First-principles data

Q: What does hybrid DFT (HSE06) give for RuNb4Ta5 (#123)?
A: The calculated band gap is 0.00 eV.

Task: estimate the hybrid DFT (HSE06) result for the (110) RhVSb surface (#216) (4.2 Å slab).
Answer: magnetic moment per atom 0.63 μ_B/atom